Computed values

| Crystal | Symmetry | Method | Remark | Total magnetic moment per atom [μB per atom] |
|---|---|---|---|---|
| rhombohedral C2 Si2 Ta2 Zr1 | R-3m | r2SCAN | - | 0.0 |
| CsNa2CaPt6B2 | P6/mmm | r2SCAN | - | 0.0 |
| rhombohedral Ho1 Os1 Re3 Sc1 | R3m | r2SCAN | 4f moments left out | 0.0 |
| triclinic Fe1 Ge1 K2 O9 Si2 | P-1 | r2SCAN+U | the magnetic order is undecided | 0.3 |
| tetragonal Be1 Se2 Zn1 | I-42d | r2SCAN | - | 0.0 |
| tetragonal Be1 Ge1 K2 Te4 | I-42m | r2SCAN+rVV10 | - | 0.0 |
| orthorhombic Ga3 Mg1 P5 Sn1 | C2221 | r2SCAN | - | 0.0 |
| CoOF | Pmn21 | r2SCAN+U | - | 0.0 |
| monoclinic Cs3 Pb1 Pd4 Sn1 | Cm | r2SCAN+rVV10 | the magnetic order is undecided | 0.1 |
| trigonal Hf5 Li2 N8 Sc2 | P-3m1 | r2SCAN | - | 0.0 |
| monoclinic Bi3 Ga5 O12 | C2/c | r2SCAN+rVV10 | - | 0.0 |
| rhombohedral In32 S32 Sn7 Te1 | R3 | HSEsol | - | 0.0 |